Calculated properties

Q: What does PBEsol ΔSCF on r2SCAN+rVV10 geometries give for a surface Si atom (bonded to 4 Ni, and to Cl and Nb of the adsorbate; 0.2 Å above the adsorbate-free surface's top heavy atom) beside reacted NbCl5 (split into Cl3Nb (on Ni and Si), Cl (on Si) and Cl (on Ni and Si)) on bare NiSi(010), in the setting Pnma, whose b is the shortest axis (coverage 0.89 per nm²) (remark: its lab check passed, but had no case like this; the thin slab distorts; the surface is metastable, as it has a lower form; other products may be lower)?
A: The Si 2p3/2 core-level binding energy relative to EF (calibrated against one experimental peak) is 99.70 eV and the ΔEB(Si 2p3/2) relative to the substrate line is -0.06 eV.

Q: What does HSE06 ΔSCF on r2SCAN+rVV10 geometries give for a surface Si atom (bonded to 3 N, and to Cl of the adsorbate; 0.2 Å below the adsorbate-free surface's top heavy atom) beside reacted SiHCl3 (split into Cl2HSi (on N and Si) and Cl (on Si)) on clean β-Si3N4(0001) surface (coverage 0.67 per nm²) (remark: its lab check passed, but had no case like this; the surface is metastable, as it has a lower form; other products may be lower)?
A: The BE(Si 2p3/2) relative to E_vac of the surface prior to adsorption (single-line experimental calibration) is 107.98 eV and the ΔEB(Si 2p3/2) relative to the substrate line is 1.17 eV.

Q: What does HSE06 ΔSCF on r2SCAN+rVV10 geometries give for a surface Si atom (bonded to Si and 2 Ge, and to O of the adsorbate; 0.6 Å below the adsorbate-free surface's top heavy atom) beside intact adsorbed O2 on bare Si0.5Ge0.5(100), with buckled dimers (p(2×2)) (coverage 0.82 per nm²) (remark: one random arrangement of the alloy; at best metastable, as a reacted form is lower)?
A: The BE(Si 2p3/2) relative to E_vac of the surface prior to adsorption (single-line experimental calibration) is 104.58 eV and the ΔEB(Si 2p3/2) relative to the substrate line is 0.36 eV.

Task: estimate the PBEsol ΔSCF on r2SCAN+rVV10 geometries result for a surface Si atom (bonded to 4 Si; 1.1 Å below the adsorbate-free surface's top heavy atom; one of 2 alike) beside reacted AlMe2Cl (split into CH3AlCl (on Si) and CH3 (on Si)) on adsorbate-free Si(111) (2×2) surface with adatoms and rest atoms (coverage 0.65 per nm²) (remark: its lab check passed, but had no case like this; the real surface's full reconstruction is left out; other products may be lower).
Answer: BE(Si 2p3/2) relative to E_vac of the surface prior to adsorption (single-line experimental calibration) 104.27 eV and ΔEB(Si 2p3/2) relative to the substrate line 0.05 eV

Task: estimate the PBEsol ΔSCF on r2SCAN+rVV10 geometries result for a Si atom (in C8H23OSb2Si2; bonded to 3 C and Sb; one of 2 alike) of the adsorbed product of the step O-Sb(OEt)2* + Sb(SiMe3)3 → O-Sb(OEt)(Sb(SiMe3)2)* + SiMe3(OEt) (earlier: Sb(OEt)3 binds at O-H and loses OEt as EtOH) on α-cristobalite SiO2(101) surface with 4.9 single silanol groups per nm² (coverage 0.61 per nm²) (remark: its lab check passed, but had no case like this; the product may have lower forms; less sure, as electrons probably drifted into a level that the hole pulls down).
Answer: BE(Si 2p3/2) relative to E_vac of the surface prior to adsorption (single-line experimental calibration) 105.78 eV and ΔEB(Si 2p3/2) relative to the substrate line -2.62 eV